Calculations on the gas-phase ion-pair formation e⁻ + Ga(EtCp)Me2 → GaMe2⁺ + EtCp⁻ + e⁻ with r²SCAN-D4//ωB97X-D3(BJ) (remark: not checked against measurements) yield a thermochemical threshold E_th(0 K) of 7.20 eV.
Calculations on the reaction Si-H + H2 → Si-H + H2 of one molecule with one Si-H bond in amorphous hydrogenated silicon with 10 at.% hydrogen content (simulated as H₁₂Si₁₀₈) (cleaving one typical 1.5 Å bond, attacked Si center with r_Si–H = 1.50 Å and r_Si–Si = 2.33/2.35/2.48 Å, leaving H coordinated by 1 Si) with r²SCAN+rVV10 (remark: a learned potential made the glass; some cells of the glass have a lower form) yield a change in zero-point energy on forming the prereaction complex from the gas-phase molecule and the empty glass of 0.09 eV.